Simulation summary

- InAsSe3 (C2/m, #12): r²SCAN+rVV10 net magnetic moment 0.0 μB per atom
- AlIrOsTi (F-43m, #216): r²SCAN with the gap of HSE06, with independent particles film's extinction coefficient k at 365 nm 2.83, film's refractive index n at 365 nm 4.78
- V3Na8KO3S9 (Cc, #9): HSE06 net magnetic moment 0.0 μB per atom
- Cr2SiO5 (I41/amd, #141), temperature: 600: r²SCAN (remark: without scattering by spins) lattice thermal conductivity in its best direction at 600 K by the Boltzmann equation in r2SCAN 14.87 W/(m K), mean lattice thermal conductivity with one isotope of each element at 600 K by the Boltzmann equation in r2SCAN 12.18 W/(m K), lattice thermal conductivity along a at 600 K by the Boltzmann equation in r2SCAN 14.87 W/(m K), lattice thermal conductivity along b at 600 K by the Boltzmann equation in r2SCAN 14.87 W/(m K), lattice thermal conductivity along c at 600 K by the Boltzmann equation in r2SCAN 6.67 W/(m K)